DFT results

- the (10-13)[1-210] symmetric tilt grain boundary in hcp Ru, pulled along its normal at 0 K with the lateral lattice held, 44-site bicrystal 2.7 Å across at its narrowest with boundaries 13 Å apart, 450 eV cutoff, strain counted from the clean bicrystal's length, tension positive: r2SCAN meta-GGA normal stress at 0% elongation -0.2 GPa, normal stress at 3% elongation 16.0 GPa, normal stress at 6% elongation 28.1 GPa, normal stress at 9% elongation 36.2 GPa, normal stress at 9.75% elongation 37.4 GPa, normal stress at 10.5% elongation 36.1 GPa
- (221)[1-10] Σ9 symmetric tilt grain boundary in fcc Cu, 80-site bicrystal, 5.1 Å wide at its narrowest, GBs every 12 Å, 450 eV basis cutoff, strained along the GB normal at 0 K with lateral lattice constants fixed, ε = 0 at the pristine bicrystal length, positive = tensile: RPBE normal stress at 0% elongation -0.2 GPa, normal stress at 3% elongation 4.2 GPa, normal stress at 6% elongation 7.5 GPa, normal stress at 9% elongation 10.1 GPa, normal stress at 12% elongation 11.9 GPa, normal stress at 12.75% elongation 8.9 GPa
- interstitial O at the Σ9 (114)[1-10] symmetric tilt grain boundary in bcc W, one O atom per 0.21 nm² of boundary, pulled along its normal at 0 K with the lateral lattice held, 34-site bicrystal 4.5 Å across at its narrowest with boundaries 13 Å apart, strain counted from the clean bicrystal's length, tension positive: RPBE (remark: not fully relaxed) normal stress at 18% elongation 14.5 GPa, normal stress at 21% elongation 14.9 GPa
- (112)[1-10] symmetric tilt grain boundary in C11b WSi2, 42-site bicrystal, 4.5 Å wide at its narrowest, GBs every 14 Å, 450 eV basis cutoff, strained along the GB normal at 0 K with lateral lattice constants fixed, ε = 0 at the pristine bicrystal length, positive = tensile: RPBE (remark: not fully relaxed) normal stress at 12% elongation 13.1 GPa
- Σ19 (331)[1-10] symmetric tilt grain boundary in fcc Ir, 28-site bicrystal, 2.7 Å wide at its narrowest, GBs every 13 Å, 450 eV basis cutoff, strained along the GB normal at 0 K with lateral lattice constants fixed, ε = 0 at the pristine bicrystal length, positive = tensile: RPBE (remark: not fully relaxed) normal stress at 13.5% elongation 15.9 GPa, normal stress at 15% elongation 18.1 GPa